Calculated properties

We ran r2SCAN on Cu5ZnGa2 in P4/mmm and found that its ΔE_f is -0.09 eV atom⁻¹. We ran r2SCAN on YMgInGa in Pmmm, No. 47 and found that its plasma frequency is 5.28 eV, its root mean square (RMS) electron velocity on the Fermi surface is 8.99 ×10⁵ m/s, its ρ_0λ product is 16.6 ×10⁻¹⁶ Ω m², its smallest principal plasma frequency is 5.20 eV, its maximum plasma frequency is 5.36 eV and its ρλ along the most favorable axis is 15.8 ×10⁻¹⁶ Ω m². When CsY(SeO3)2 in Pa-3, No. 205 is calculated with r2SCAN, the G is 29.0 GPa, the E-modulus is 69.0 GPa, the Poisson's coefficient ν is 0.19, the density ρ is 4.55 g cm⁻³, the modulus of hydrostatic compression is 37.1 GPa and the universal elastic anisotropy (A_U) is 0.08. When K2S3 in Cmc21 is calculated with r2SCAN+rVV10 shifted to the HSE06 gap, the calculated absorption onset relative to the band gap is 0.16 eV, the optical absorption edge at 10 μm⁻¹ (direct transitions only) is 3.47 eV, the α_direct at λ = 589 nm is 0.00 per μm and the photovoltaic efficiency limit of a 0.5 μm film from direct optical transitions is 11.1 %.